First-principles data

[DFT (PBEsol)] hafnium molybdenum oxide (HfMoO₅) (space group No. 107): energy of formation = -2.44 eV/atom
[PBE+U] strontium iron aluminum oxide (Sr₂FeAl₃O₈) (space group No. 4): energy of formation = -3.12 eV/atom
[PET-OMat-S (machine-learned potential)] intermetallic Co₂Al₁₃Cd (space group No. 38) (remark: doubtful: it relaxed to a cell whose proportions differ from the given one's by over 8%): energy of formation = -0.01 eV/atom
[optB86b-vdW] palladium iridium nickel germanide (Pd₂IrNiGe₂) (space group No. 187) (remark: doubtful: it includes the strain energy of another functional's geometry): energy of formation = -0.27 eV/atom
[DFT (PBEsol)] Pb₄SSeTe₂ (space group No. 10) (remark: doubtful: it includes the strain energy of another functional's geometry): energy of formation = -0.42 eV/atom
[PET-OMat-S (machine-learned potential)] ZnCaSeTe (space group No. 160): energy of formation = -1.07 eV/atom
[DFT (PBE)] NaTl-type LiCd (space group Fd-3m): energy of formation = -0.26 eV/atom
[DFT-LDA] YSc2In2N5 (space group R3m) (remark: doubtful: it includes the strain energy of another functional's geometry): energy of formation = -1.34 eV/atom
[MACE-MPA-0 (machine-learned potential)] iridium nickel silicide (IrNi₃Si₈) (space group No. 65): energy of formation = -0.39 eV/atom
[DFT (PBEsol)] Sc2CF2 (space group P-3m1): energy of formation = -2.49 eV/atom
[PET-OMat-S (machine-learned potential)] cesium lithium molybdenum sulfide (CsLiMoS₄) (space group No. 216): energy of formation = -0.84 eV/atom
[DFT (PBE)] FeBrCl (space group No. 129): energy of formation = -0.21 eV/atom
[LAK] tantalum vanadium nitride (Ta₂VN₃) (space group No. 174): energy of formation = -1.18 eV/atom
[RPBE] chromium scandium fluoride (CrScF₅) (space group No. 71) (remark: doubtful: it includes the strain energy of another functional's geometry): energy of formation = -3.08 eV/atom
[r2SCAN+SOC] intermetallic LiCaGa (space group No. 187): energy of formation = -0.29 eV/atom
[DFT (PBE)] strontium ruthenium tin oxide (Sr₂RuSnO₆) (space group No. 123): energy of formation = -1.93 eV/atom
[r2SCAN meta-GGA] Hg₃Cd₂S₃Se₂ (space group No. 160): energy of formation = -0.43 eV/atom
[DFT (PBEsol)] Hf₄O₇Te (space group No. 25) (remark: doubtful): energy of formation = -3.05 eV/atom
[DFT (PBE)] Pb₂SiN₂Cl₂ (space group No. 12): energy of formation = -0.37 eV/atom
[PET-OMat-S (machine-learned potential)] Ga₆P₅As (space group No. 156): energy of formation = -0.40 eV/atom
[r2SCAN meta-GGA] HfWO5 (space group Pm) (remark: doubtful: it includes the strain energy of another functional's geometry): energy of formation = -2.86 eV/atom
[PET-MAD-S 1.6 (machine-learned potential)] scandium indium gallium nitride (ScInGaN₃) (space group No. 156): energy of formation = -0.75 eV/atom
[DFT-LDA] TaMnRuAl (space group F-43m): energy of formation = -0.44 eV/atom
[DFT (PBE)] tungsten molybdenum oxide (WMoO₆) (space group No. 123): energy of formation = -1.98 eV/atom